formula, symmetry, functional, result
N2S5O7, P1, r2SCAN+D4, calculated least direct gap 1.99 eV
Rb2PtAs2, Cmcm, HSEsol, formation energy -0.59 eV/atom
AgAs2BS5, P2, HSE06, calculated least direct gap 2.37 eV
Ba4InNbO8, I41/amd, r2SCAN, calculated band gap 3.76 eV
Sb2S3, R-3m, r2SCAN+rVV10, net magnetic moment 0.00 μB/atom
LuCo4B4, P42/nmc, r2SCAN, density 8.92 g/cm³; energy above competing phases -10 meV/atom; states at Fermi level 0.33 per eV per atom
La2LiNTe2, Ibam, PBE, calculated least direct gap 1.63 eV
Ag3P2Tl3, R-3m, r2SCAN+rVV10, volume 23.7 Å³/atom
Cs2KYF6, P21/c, r2SCAN, net magnetic moment 0.00 μB/atom
B2BeTa, Pnma, r2SCAN, formation energy -0.52 eV/atom
Al2CoZr4, Cmmm, r2SCAN, largest atomic moment 1.64 μB; magnetisation 0.11 T; size of the spin polarisation at Fermi level 12 %; lead of parallel spins over the best other order 2 meV per magnetic atom
I6K2Te, P42/m, r2SCAN+rVV10, volume 45.5 Å³/atom
ZnNiCr4S8, F-43m, r2SCAN, net magnetic moment 0.71 μB/atom
KVTe2, R-3m, PBE, density 4.79 g/cm³; energy above competing phases 22 meV/atom; cohesive energy 3.35 eV/atom; states at Fermi level 1.13 per eV per atom
Br4I2MnTc, C2, r2SCAN+U, formation energy -0.73 eV/atom
Br3I2Re3S2, I4, PBE, volume 36.6 Å³/atom
ClCs5S2, P21/c, HSE06, calculated least direct gap 3.09 eV
Ni5Sc, P6/mmm, r2SCAN, calculated band gap 0.00 eV
AsGeH3O6, P1, r2SCAN+rVV10, formation energy -1.34 eV/atom
IrSbP, P21212, HSE06, calculated least direct gap 1.28 eV
Ga4Mn6Pt9, P4/mmm, r2SCAN, energy above competing phases 45 meV/atom; states at Fermi level 0.23 per eV per atom
CsAg(NO3)2, C2/m, r2SCAN+rVV10, shear modulus 9 GPa; Young's modulus 24 GPa
AlCa3Sb3, Pnma, r2SCAN+rVV10, formation energy -1.02 eV/atom
Cl4Cs4SeSn, P-1, r2SCAN+rVV10, net magnetic moment 0.00 μB/atom